AlIn2GaPAs3 (Pm) by r²SCAN (remark: doubtful: it includes the strain energy of another functional's geometry) → enthalpy of mixing ΔH$_{mix}$ from the Pm end members In$_3$GaPAs$_3$ and Al$_3$GaPAs$_3$ 6.124 meV per atom